Calculated properties

- Zn2Ag2Ba3P4 (space group P-3m1): r²SCAN+rVV10 sunlight absorbed by an opaque piece 65 %, daylight through a 10 nm film 32 %, width of hyperbolic range 0.00 eV, mean interband ε2 from 800 to 2500 nm 0.49